* the second transition state in the aqueous cleavage of the Si-C bond of Si(OH)F2-CH2SiH3 (a cluster model of SiC or SiCO) by water (helped by ethylenediamine), 3 further explicit waters, etchant at 1 mol/L, associative path; at this point: Si-C breaks and 2 H transfers: B3LYP-D4/C-PCM silicon–carbon separation along the bond to the leaving group 2.763 Å, modulus of the imaginary frequency ωi 196 cm-1
* first transition state in the aqueous cleavage of the Si-C bond of Si(OH)3-CH2F (a cluster model of a low-k film, as made or after a plasma) by HF2⁻, 3 further explicit waters, etchant at 1 mol/L, associative path; at this point: Si-F forms and H transfer: B3LYP-D4/C-PCM silicon–carbon separation along the bond to the leaving group 1.894 Å, modulus of the imaginary frequency ωi 108 cm-1, forming Si–F bond distance 2.216 Å, angle between the incoming and leaving groups at the reaction center 78 deg
* first transition state in the aqueous cleavage of the Si-C bond of Si(OH)3-C6H5 (a cluster model of a low-k film, as made or after a plasma) by HF, 3 further explicit waters, etchant at 1 mol/L, direct path with no adduct; at this point: H transfer: B3LYP-D4/C-PCM silicon–carbon separation along the bond to the leaving group 1.943 Å, modulus of the imaginary frequency ωi 465 cm-1
* pre-reactive complex for gas-phase ligand exchange between SiH2(CH3)2 and BH3 to form SiH3CH3 and BH2CH3, spin multiplicity 1: ωB97X-D3(BJ) Si–C distance (bond broken in the reaction) 1.86 Å, MBO of the Si–C bond that breaks in the reaction 1.16, B–H distance (bond broken in the reaction) 1.22 Å, MBO of the B–H bond that breaks in the reaction 0.71, silicon–hydrogen distance for the bond that the reaction forms 2.00 Å, Mayer bond index of the Si-H bond that the reaction creates 0.22
* saddle point for the gas-phase SiH(CH3)3 + SiCl(CH3)3 → SiHCl(CH3)2 + Si(CH3)4 ligand-exchange reaction, step 2 of 2 on the singlet surface: ωB97X-D3(BJ) Si–C distance (bond broken in the reaction) 2.20 Å, MBO of the Si–C bond that breaks in the reaction 0.57, Si–Cl distance (bond broken in the reaction) 3.72 Å, MBO of the Si–Cl bond that breaks in the reaction 0.04, silicon–chlorine distance for the bond that the reaction forms 2.67 Å, Mayer bond index of the Si-Cl bond that the reaction creates 0.40
* third transition state in the aqueous cleavage of the Si-C bond of SiF3-CH2Cl (a cluster model of a low-k film, as made or after a plasma) by water, 3 further explicit waters, in pure water, associative path; at this point: Si-C breaks and H transfer: B3LYP-D4/C-PCM silicon–carbon separation along the bond to the leaving group 2.312 Å, modulus of the imaginary frequency ωi 1284 cm-1
* the third transition state in the aqueous cleavage of the Si-C bond of Si(OH)F2-CH2SiH3 (a cluster model of SiC or SiCO) by two HF, 3 further explicit waters, etchant at 1 mol/L, its parts already together, associative path; at this point: Si-C breaks and 3 H transfers: B3LYP-D4/C-PCM silicon–carbon separation along the bond to the leaving group 2.077 Å, modulus of the imaginary frequency ωi 1233 cm-1
* the reactant complex of the gas-phase protolysis Si(CH3)2(N(CH3)2)(OCH3) + CH3OH → Si(CH3)(N(CH3)2)(OCH3)2 + CH4, singlet: ωB97X-D3(BJ) Si–C distance (bond broken in the reaction) 1.86 Å, MBO of the Si–C bond that breaks in the reaction 1.20, H–O distance (bond broken in the reaction) 0.97 Å, MBO of the H–O bond that breaks in the reaction 0.95, silicon–oxygen distance for the bond that the reaction forms 3.70 Å, Mayer bond index of the Si-O bond that the reaction creates 0.03
* second transition state in the aqueous cleavage of the Si-C bond of Si(OH)2F-CH2SiH3 (a cluster model of SiC or SiCO) by two HF, 3 further explicit waters, etchant at 1 mol/L, its parts already together, associative path; at this point: Si-F forms and 3 H transfers: B3LYP-D4/C-PCM silicon–carbon separation along the bond to the leaving group 1.901 Å, modulus of the imaginary frequency ωi 209 cm-1, forming Si–F bond distance 2.165 Å, angle between the incoming and leaving groups at the reaction center 85 deg
* third transition state in the aqueous cleavage of the Si-C bond of SiF3-CF3 (a cluster model of a low-k film, as made or after a plasma) by HF2⁻, 3 further explicit waters, etchant at 1 mol/L, associative path; at this point: Si-C breaks and 2 H transfers: B3LYP-D4/C-PCM silicon–carbon separation along the bond to the leaving group 2.928 Å, modulus of the imaginary frequency ωi 120 cm-1
* transition state of the gas-phase reaction CoCp(CO)2 + SiF(OSiH3)3 → CoF(CO)2 + Si(OSiH3)3(cyclo[CHCHCHCHCH]), singlet path, step 1 of 2; second reactant: a molecular model of a fluoride; surface modeled: silica: ωB97X-D3(BJ) (remark: another of the model's groups binds in the highest saddle, which may lie too low) silicon–carbon distance for the bond that the reaction forms 1.96 Å, Mayer bond index of the Si-C bond that the reaction creates 0.83
* the transition state of the gas-phase reaction Ru(C2H5)Cp(CO)2 + Si(OH)3(Si(OH)3) → Ru(Si(OH)3)Cp(CO)2 + Si(OH)3(CH2CH3), singlet path; second reactant: a molecular model of an oxygen vacancy, which is an Si-Si bond; surface modeled: silica: ωB97X-D3(BJ) forming Si–C bond length 1.91 Å, Mayer bond order of the forming Si-C bond 0.95